{"compound": "Fe2PdAl2B2", "space_group": "Cmmm", "method": "HSE06", "net magnetic moment μ [μB per atom]": 0.57}
{"compound": "Ca4Sn3GeN8", "space_group": "R-3m", "system": "In substituting for Sn, 1 in 6", "method": "LDA", "remark": "doubtful: it includes the strain energy of another functional's geometry", "ΔE_sub [eV]": 1.33}
{"compound": "(101) Bi2Ti surface", "space_group": "I4/mcm, tetragonal", "system": "film thickness 8.9 Å", "method": "HSE06", "work function Φ [eV]": 4.01}
{"compound": "(001) RhIr2 surface", "space_group": "I41/amd, tetragonal", "system": "film thickness 22.9 Å", "method": "r²SCAN", "surface formation energy [J/m²]": 2.93}
{"compound": "Sn3AuSb2", "space_group": "I4/mmm, tetragonal", "method": "rev-vdW-DF2", "density of states within about 0.4 eV of the Fermi energy [states/eV per atom]": 0.458}
{"compound": "Ir3Co5Ru4", "space_group": "C2, monoclinic", "method": "PBEsol", "formation energy from the elements [eV/atom]": 0.05}
{"compound": "V2WNbO8", "space_group": "Cm, monoclinic", "method": "r2SCAN+rVV10", "density of states within about 0.4 eV of the Fermi energy [states/eV per atom]": 0.268, "spin polarisation of the electronic states near the Fermi level [%]": 88.16, "largest atomic spin magnetic moment [μ_B]": 1.717}
{"compound": "Au12Ge", "space_group": "Im-3, cubic", "system": "Ga-for-Au substitution, 1 out of 24", "method": "r2SCAN+rVV10+SOC", "density of states within about 0.4 eV of the Fermi energy [states/eV per atom]": 0.320}
{"compound": "BiSbSeTe2", "system": "Ge substituting for Sb in a sheet, 1 in 7", "method": "PBEsol", "remark": "doubtful", "work function Φ [eV]": 5.11}
{"compound": "Ta2ScLaO8", "space_group": "P2, monoclinic", "method": "BLYP", "remark": "doubtful: it includes the strain energy of another functional's geometry", "formation energy from the elements [eV/atom]": -3.35}
{"compound": "SnSi3S6", "space_group": "R3", "method": "AK13", "electron effective mass [m_e]": 0.93}
{"compound": "TiS3", "space_group": "P21/m", "system": "Ir substituting for Ti, 1 in 8", "method": "rVV10", "ΔE_sub [eV]": 4.61}